[HSE06] LaMg2ZnP3 [P63/mmc]: magnetic moment = 0.0 μB/atom
[r2SCAN] Gd3Sc2Al3O12 garnet (remark: the magnetic order is undecided): magnetic moment = 0.0 μB/atom
[r2SCAN] RhPt3 [I4/mmm]: magnetic moment = 0.5 μB/atom
[BEEF-vdW] Hf3Sn [I4/mmm]: magnetic moment = 0.0 μB/atom
[r2SCAN] Dy2Fe14Al3 [R-3m] (remark: 4f moments left out): magnetic moment = 1.8 μB/atom
[r2SCAN] Y6BiO12 [R-3]: magnetic moment = 0.1 μB/atom
[r2SCAN] Mn2VAl [Fm-3m]: magnetic moment = 1.0 μB/atom [measured: saturation moment per atom = 0.455 μB (L2_1)]
[r2SCAN] Y6In3O2 [I4/mmm]: magnetic moment = 0.0 μB/atom
[r²SCAN+U] Na3CoO3 [P-1]: magnetic moment = 0.0 μB/atom
[r²SCAN+U] In11TiMo12O48 [P1]: magnetic moment = 0.2 μB/atom
[r2SCAN] GaNb3O9 [C2/c]: magnetic moment = 0.0 μB/atom
[r2SCAN] Li2MgIr [P-43m]: magnetic moment = 0.0 μB/atom
[r2SCAN] W23RuRh48 [Pm]: magnetic moment = 0.0 μB/atom
[r2SCAN] half-Heusler NbRuSb: magnetic moment = 0.0 μB/atom
[r²SCAN+rVV10] HfCuSi2 [P4/nmm]: magnetic moment = 0.0 μB/atom
[r²SCAN+rVV10] Y2CuTe [Cmcm]: magnetic moment = 0.0 μB/atom